Calculated properties

1. clean amorphous InGaZnO4 surface, C atom (bonded to 3 F and C; C-F 1.33 to 1.39 Å, C-C 1.51 Å) of intact adsorbed hexafluoroacetylacetone (enol), surface concentration Γ = 0.86 nm⁻²: r2SCAN on r2SCAN+rVV10 geometries (remark: one small patch, and a learned potential made the glass; at best metastable, as a reacted form is lower; a bond of the surface opens) ground-state q_Bader(C) 1.82 e, net Bader charge of the core-ionized carbon atom, core-hole charge included 0.84 e, Bader electron gain ΔN of the adsorbate in response to core ionization (overestimates the transferred charge) 0.17
2. methylated a-SiO2 (SiOCH model) with 2.8 Si-CH3 and 1.4 OH per nm², bis(ethylbenzene)molybdenum adsorbed, slab cell with a surface area of 1.45 nm²: transition-state theory on optB88-vdW//r2SCAN+rVV10 (remark: not checked against measurements; one patch of a glass that a learned potential made; the slab may have a lower form) activation energy of non-dissociative desorption at 250 °C (Arrhenius) 0.97 eV, log10 k_des (k_des in s⁻¹) for desorption of the intact molecule at 150 °C 6.7, log10 k_des (k_des in s⁻¹) for desorption of the intact molecule at 250 °C 8.9, log10 k_des (k_des in s⁻¹) for desorption of the intact molecule at 350 °C 10.4, log10 k_des (k_des in s⁻¹) for desorption of the intact molecule at 450 °C 11.5